| Crystal | Symmetry | Functional | Result |
|---|---|---|---|
| intermetallic YScRuAg | P4mm | r2SCAN meta-GGA | shear modulus 39.6 GPa; Young's modulus 104 GPa; Poisson ratio 0.32; density 7.15 g/cm³; hydrostatic bulk modulus 94.0 GPa; universal anisotropy index 0.38 |
| Sc4CoRh2Zn | R-3m | r2SCAN + spin-orbit coupling | orbital moments (spins along [0.50 1 0.21], Co) 0.045 μB; orbital moments (spins along [0.50 1 0.21], Rh) 0.003 μB; orbital moments (spins along a, Co) 0.044 μB; orbital moments (spins along a, Rh) 0.003 μB |
| Ba6AsP2N | P21/c | r2SCAN+rVV10 | shear modulus 11.2 GPa; Young's modulus 30.3 GPa; Poisson ratio 0.35; density 4.69 g/cm³; hydrostatic bulk modulus 33.2 GPa; universal anisotropy index 1.5 |
| Nb5SnGe2 | I4/mcm | r2SCAN meta-GGA | interband ε2 (0.5 eV) 64; interband ε2 (0.75 eV) 42; interband ε2 (1 eV) 35; interband ε2 (1.25 eV) 28; interband ε2 (1.5 eV) 24; interband ε2 (2 eV) 19 |
| C8H16Br2S2Se | C2/c | r2SCAN+rVV10 | energy of formation -0.16 eV per atom |
| Zn2P2S6 | R-3 | r2SCAN+rVV10 | elastic constant (C15) -0.1 GPa |
| LaHS | P63/mmc | r2SCAN meta-GGA | energy above hull 0.0 meV/atom; cohesive energy 4.92 eV/atom; density 5.24 g/cm³ |
| La2Pt4Sn3Sb | P-4m2 | r2SCAN meta-GGA | field gradient Vzz (La) -2.23 ×10²¹ V/m²; field gradient's asymmetry (La) 0.99; quadrupole coupling size (La) 11.1 MHz; highest NQR line (La) 2.13 MHz; field gradient Vzz (Sb) -12.5 ×10²¹ V/m²; field gradient's asymmetry (Sb) 0.00 |
| yttrium cobalt ruthenium boride (Y2Co3Ru3B4) | P2/m | r2SCAN meta-GGA | bulk modulus 211 GPa |
| intermetallic Dy5Ni2In4 | Pbam | r2SCAN meta-GGA | states at the Fermi level 0.63 per eV per atom |
| C20H36BrCuN4 | I-4m2 | r2SCAN+rVV10 | bulk modulus 12 GPa |
| cesium tantalum chloride (Cs2TaCl6) | Fm-3m | r2SCAN+rVV10 shifted to the HSE06 gap | direct absorption at 589 nm 0.00 per μm; efficiency of an ideal solar cell 0.5 μm thick by direct absorption 8.4 % |